Computed values

| crystal | case | theory | remark | core-electron binding energy shift ΔCEBE of In 3d from the In mean in the defect-free film [eV] |
|---|---|---|---|---|
| a-InGaZnO4 obtained at a quenching rate of 3 K ps⁻¹ | In atom (with a share of the trapped electrons; neighbours O at 2.11, 2.21 and 2.39 Å; nearest metal Ga at 2.97 Å; 1.5 Å from the defect) at an O vacancy (charge 0; the missing O was bonded to 1 In, 1 Ga and 2 Zn; nearest metals In at 1.5 Å, Ga at 1.8 Å, Zn at 2.2 Å, Zn at 2.7 Å and Ga at 3.5 Å) | HSE06 ΔSCF on r2SCAN geometries | not checked against measurements; a learned potential made the glass; includes a lasting rearrangement of the glass | -0.35 |